First-principles data

* Hg2CdZnBr8 (space group R3m, rhombohedral): HSE06 theoretical Eg^dir 2.95 eV
* PbBi3Sb6 (space group R3m, rhombohedral): r²SCAN+rVV10 a-axis plasma energy ħω_p 3.56 eV, unscreened plasma frequency along b 3.56 eV, plasma frequency for light polarized along c 2.79 eV, intraband plasma frequency maximised over crystal directions 3.56 eV
* Lu4As3Se (space group Cmmm, orthorhombic): PBEsol mean atomic volume 22 Å³ per atom
* Sc3Si5 (space group Fdd2): r2SCAN ρ 3.36 g cm⁻³, decomposition energy ΔEd (compound minus competing phases) 32 meV per atom, energy of cohesion 5.05 eV atom⁻¹, total DOS at the Fermi energy 0.34 per eV per atom
* TbTeF(110) surface (space group P213, cubic): r2SCAN (remark: 4f levels left out) ionization potential 5.8 eV
* Nd2NiPdO5 (space group P2/m): r2SCAN bulk elastic modulus 158 GPa
* K2BeSe2 (space group Ibam, orthorhombic): r2SCAN ε_elec from r2SCAN 3.80
* ZnTiWO6 (space group P21, monoclinic): r2SCAN E_f -2.5 eV atom⁻¹
* tetragonal PbTiO3(001) surface (space group P4mm, tetragonal): r2SCAN (remark: may be polar) γ_surf 2.2 J/m^2
* La4Al2O9 (space group P21/c), temperature: 300: Boltzmann equation in r²SCAN mean phonon Γ/ω (r2SCAN, 300 K) 3.2 %, off-diagonal share of κ_lat at 300 K with the r2SCAN meta-GGA 25 %
* HfNb5Mo6 (space group P-3m1, trigonal): PBEsol E_f -0.1 eV atom⁻¹
* LiGaB2O5 (space group Ima2): r2SCAN mean atomic volume 9 Å³ per atom
* Mg2FeSbO6 (space group R3, rhombohedral): r²SCAN+U bulk elastic modulus 179 GPa
* BaC2O5 (space group Pc): HSE06 electronic part of the relative permittivity (εel) 2.43, lowest Γ-point optical vibrational wavenumber 59 cm-1, max. Gamma-point phonon frequency (incl. LO/TO splitting) 1844 cm-1
* ZnMn3Al8O16 (space group P-4m2): r²SCAN+U shear modulus μ 90 GPa, E-modulus 235 GPa
* Ba2HfO4 (space group I4/mmm, tetragonal): r2SCAN mean atomic volume 17 Å³ per atom
* KAuAl2Te4 (space group I41/acd, tetragonal): r2SCAN E_f -0.6 eV atom⁻¹
* KNiO2 (space group Pbca, orthorhombic): r²SCAN+U bulk elastic modulus 63 GPa
* LaScTe3 (space group Pnma, orthorhombic), temperature: 600, bands: hse06, carriers: electrons, doping: 19: AMSET without the carriers' screening of phonons (r²SCAN's bands fitted to HSE06's, with spin-orbit coupling) n-type carrier mobility at 600 K computed with AMSET 3 cm² V⁻¹ s⁻¹, AMSET-calculated n-type mobility at 600 K along the axis with the second-highest mobility 3 cm² V⁻¹ s⁻¹, relative contribution of polar optical phonons to electron scattering in the pure crystal at 600 K 96 %, inverse electron lifetime due to polar phonons in the impurity-free crystal at 600 K 336.3 per ps, AMSET carrier mobility at an n-type doping level of 10¹⁹ cm⁻³ and T = 600 K 3 cm² V⁻¹ s⁻¹, n-type electrical conductivity from AMSET at a carrier density of 10¹⁹ cm⁻³ and T = 600 K 4 S/cm
* Sc3BN (space group R-3m, rhombohedral), spin-orbit: if heavy: anisotropic Eliashberg theory in r²SCAN anisotropic Eliashberg Tc with the r2SCAN functional (incl. SOC correction, if any) 0.5 K
* Cs4ZnPbBi2Te2 (space group Pccm): HSE06 mean atomic volume 48 Å³ per atom
* Bi2Ti2O7 (space group Ima2, orthorhombic): r²SCAN with the gap of HSE06, with independent particles film extinction coefficient at 248 nm 1.29, film refractive index at 248 nm 3.22
* BeSnN2 (space group Pna21), temperature: 300: r2SCAN phonon thermal conductivity along the c axis at 300 K from r2SCAN Boltzmann transport calculations 21.71 W/m·K, increase in κL from natural abundance to isotopically pure at 300 K in r2SCAN 9.0 %
* Ca2Mg(CO3)3 (space group Cc, monoclinic): r²SCAN, from the elastic constants polycrystalline longitudinal sound velocity 6.84 km s⁻¹, polycrystalline transverse sound velocity 3.68 km s⁻¹, Debye temperature (TD) derived from the elastic tensor 535 K